formula  theory  Al-As distance to the leaving ligand in the reactant [Å]  total Wiberg-Mayer bond order to the leaving ligand  relaxed force constant of the bond that breaks [N/m]  Bader charge on the leaving ligand in the reactant [e]  electronic dissociation energy to unrelaxed fragments [kJ/mol]
gas-phase reaction AlMe3(AsH3) → AlMe3 + AsH3  PBE0-D3(BJ)  2.713  0.43  33  0.03  53